Compound & Symmetry & Case & Method & Remark & Result \\
\hline
Ti2RuPtGa2 & P-6m2 & - & OFR2 & - & mean density of states in a window of roughly ±0.2 eV centred on EF 0.571 states/eV per atom \\
Sc2Cd & P63/mmc & - & vdW-DF-cx & without LO-TO splitting & top zone-centre optical mode 258 cm⁻¹ \\
cubic Sc3Al & #221 & - & SevenNet-0 (machine-learned potential) & - & formation energy per atom -0.28 eV/atom \\
cubic PtAg3 & #221 & -1% uniaxial strain along [001] & HISS & without LO-TO splitting & top zone-centre optical mode 176 cm⁻¹ \\
tetragonal ZrV3Ru4 & #123 & - & HSEsol & doubtful & volume per atom 14.1 Å3/atom \\
monoclinic Rb3TaTeSePo2 & #8 & - & PBEsol & doubtful & low-frequency dielectric constant 8.6 \\
tetragonal NbPdZn2 & #123 & - & r2SCAN & - & formation energy per atom -0.31 eV/atom \\
Si2SO3 & C2 & - & PET-OMAD-S (machine-learned potential) & - & volume per atom 16.7 Å3/atom \\
monoclinic Mg3CuS3Se & #8 & on the lattice of Mg3CdS3Se & r2SCAN & - & average nearest-neighbor distance ⟨dNN⟩ 2.450 angstrom; mean bond length between the Cu site and its 4 nearest neighbours 2.421 angstrom \\
monoclinic Cs2Li3I5 & #12 & - & PET-MAD-S 1.6 (machine-learned potential) & - & bulk modulus K 12 GPa \\
HfTiPd2W2 & Imm2 & +0.75% uniaxial strain along [010] & PBEsol & without LO-TO splitting & top zone-centre optical mode 293 cm⁻¹ \\
KLuSe2 & P-3m1 & - & r2SCAN & - & min. optical phonon freq. at Γ (imag. as negative) 81.00 cm⁻¹; ε∞ (isotropic average) 4.967; directionally averaged long-wavelength refractive index 2.229; optical birefringence (extraordinary minus ordinary) -0.288 \\